Computed values

compound  symmetry  case  theory  remark  result
CsMgAs  P4/nmm, no. 129  -  HSEsol  -  calculated band gap 1.8 eV
Be4Te3S  Pm, no. 6  -  rVV10  -  bulk modulus 31 GPa
BaPtZnIn  R3m, no. 160  ε_[0001] = -0.75%, uniaxial  HSE06 hybrid DFT  -  density of states within about 0.2 eV of the Fermi level 0.452 states/eV per atom; mean Fermi velocity 5.395 10⁵ m/s
Sr2SSe  P4/mmm  -2.25% biaxial strain in the (110) plane  TASK  -  calculated smallest direct gap 3.764 eV
Ta4WRu  P4/mmm  -  HSE06 hybrid DFT  doubtful: it includes the strain energy of another functional's geometry  formation energy -0.3 eV per atom
InGa4P2Bi3  I-4m2, no. 119  -  r2SCAN meta-GGA  without LO-TO splitting  highest zone-center phonon frequency 304 cm⁻¹
HfTaVSi6  P2, no. 3  -  DFT (PBEsol)  -  volume 14 Å³ per atom
Sr2Ir3Rh  R-3m, no. 166  -  vdW-DF-cx  -  formation energy -0.3 eV per atom
Sr2HgO3  R-3m  -  DFT (PBEsol)  -  volume 19 Å³ per atom
SrCaSc2As2O2  Pm, no. 6  -  HSE06 hybrid DFT  -  calculated band gap 0.6 eV
SnPt2Se6  P-3m1, no. 164  -  r2SCAN+D3(BJ)  -  calculated band gap 0.0 eV
Mg4InSn  P4/mmm, no. 123  -  PET-MAD-S 1.6 (machine-learned potential)  -  shear modulus (Hill average) 28.01 GPa; Young's modulus (Hill average) 68.28 GPa; elastic constant C11 77.98 GPa; elastic constant C12 18.30 GPa; elastic constant C13 25.75 GPa; elastic constant C33 68.85 GPa
HfPd2Ag  P4/mmm, no. 123  -  HISS  -  density of states within about 0.2 eV of the Fermi level 0.507 states/eV per atom; mean Fermi velocity 5.431 10⁵ m/s; elastic constant C11 223.4 GPa; elastic constant C12 81.51 GPa; elastic constant C13 144.5 GPa; elastic constant C33 197.6 GPa
La4Ni3Ir  Pm, no. 6  -  PET-OMat-S (machine-learned potential)  -  volume 28 Å³ per atom
TiTaCuC  R3m, no. 160  in the TiTaAuC lattice  DFT (PBEsol)  -  density of states within about 0.2 eV of the Fermi level 0.543 states/eV per atom; mean Fermi velocity 2.336 10⁵ m/s; Drude plasma energy (mean over directions) 2.202 eV; Drude plasma energy (in the basal plane) 2.374 eV; Drude plasma energy (along c) 1.808 eV; resistivity times mean free path, ρλ (mean over directions) 28.66 10⁻¹⁶ Ω m²
Cu2Ag3  Immm, no. 71  -  SevenNet-l3i5 (machine-learned potential)  -  formation energy 0.1 eV per atom
TiOsIn2  F-43m, no. 216  -  r2SCAN meta-GGA  -  density 11.05 g/cm³; mean distance to the nearest neighbour 2.837 Å; lattice constant a 6.552 Å; mean distance from the In site to its 8 nearest neighbours 2.837 Å
Ta2W4Ti  R-3m  -  DFT (PBEsol)  -  formation energy -0.1 eV per atom
copper germanium sulphide  Imm2, no. 44  ε_[001] = +1.2%, uniaxial  SOGGA  -  volume 18 Å³ per atom
Ba2SrSeO6  R-3  on the lattice of Ba2SrTeO6  HSE06 hybrid DFT  -  calculated band gap 3.9 eV
Rb4KH5  R-3m, no. 166  -  optB88-vdW  -  volume 24 Å³ per atom
CoC2N2SeS  Cm, no. 8  -  rVV10  -  largest spin moment on one atom 0.778 μB
NaFeS2  C2/m, no. 12  -  HSE06 hybrid DFT  not the ground state; doubtful: it relaxed to a cell whose proportions differ from the given one's by over 8%  bulk modulus 42 GPa
lithium hexachlorohafnate  R-3, no. 148  -  DFT-LDA  -  volume 20 Å³ per atom
Sc3As2S  P-3m1, no. 164  -  HSE06 hybrid DFT  without LO-TO splitting  highest zone-center phonon frequency 298 cm⁻¹
InAlBSb3  Pmn2_1, no. 31  -  HSE06 hybrid DFT  -  calculated band gap 0.7 eV
WZrO4  Imm2  -  WC  -  calculated band gap 0.0 eV
NaNiCl3  R-3, no. 148  -  PBEsol+U+SOC  doubtful  mean electron effective mass 5.25 electron masses
HgZnCd2Te4  Pmm2  -  r2SCAN meta-GGA  -  mean electron effective mass 0.07 electron masses
Ba5TeSe4  Immm, no. 71  -  MACE-MPA-0 (machine-learned potential)  -  volume 38 Å³ per atom
TiRuRh2  P4/mmm, no. 123  -  OFR2  -  volume 14 Å³ per atom
NaIn2Cl3  Immm, no. 71  -  r2SCAN meta-GGA  -  density 3.478 g/cm³; mean distance to the nearest neighbour 2.891 Å; lattice constant a 4.010 Å; lattice constant b 6.011 Å; lattice constant c 14.22 Å; mean distance from the Cl site to its 6 nearest neighbours 3.086 Å